DFT results

compound; symmetry; case; experimental value; method; remark; calculated band gap [eV]
PbZnSeTe; P2/m, No. 10; -; -; optPBE-vdW; -; 0.00
Cu2CdSnS2Se2; C2, No. 5; -; -; evGW0@r2SCAN; -; 0.36
Nb4Ru5Al; P4/mmm, No. 123; -; -; vdW-DF-cx; -; 0.00
BaMoW2Se3; P21/m, No. 11; -; -; r²SCAN; -; 0.00
Hf4ZrNi5; P4/mmm, No. 123; -; -; PBEsol+DMFT; -; 0.00
Sr2Zn3Cd5; P-4m2, No. 115; -; -; HSE06; -; 0.00
W2O3I2Br2; P1, No. 1; -; -; HSE06; -; 0.00
Pb5CdSeTe5; P3m1; -; -; HSE06; -; 1.14
Mo2S2SeTe; -; ultrathin sheet; -; HSE12s; -; 1.75
Y3Sc2GaN6; Pmm2; on the lattice of Y3Sc2InN6; -; vdW-DF-cx; -; 0.36
LaInS2; R-3m, No. 166; -; -; rev-vdW-DF2; -; 1.64
Ga4AlBP6; P3m1; -; -; HSE06; -; 1.50
AlOBr; Pmmn, No. 59; -; -; HSE06+D3(BJ); -; 5.52
BaAg2SnSe4; P-42c, No. 112; -; BaAg2SnSe4 (orthorhombic, I222): band gap 1.42 eV; HSE12s; doubtful: the cell's symmetry or starting geometry may have kept it from a lower structure; 0.00
XeF4; I4/m, No. 87; -; -; evGW@r2SCAN; -; 8.81
HfMnAuRh; F-43m; on the lattice of HfMnIrRh; -; LDA; -; 0.00